{"formula": "löllingite (FeAs2)", "case": "+1.5% uniaxial strain along [100]", "xc": "PBEsol", "energy relative to the unstrained structure [meV atom⁻¹]": 2.838, "axial stress under uniaxial loading (tensile positive) [GPa]": 4.170}